HLE16 run on NaCd2InSe2S2 (space group Fmm2) finished: hole mass (harmonic mean over directions) = 0.853 m_e
mBJ run on Rb2Na2MgZn3As4 (space group Fmm2) (remark: doubtful) finished: hole mass (harmonic mean over directions) = 0.579 m_e
r2SCAN run on B4P2AsSb (space group P-4m2) finished: hole mass (harmonic mean over directions) = 0.239 m_e
LDA run on Sc8Se7S5 (space group C2) finished: hole mass (harmonic mean over directions) = 0.332 m_e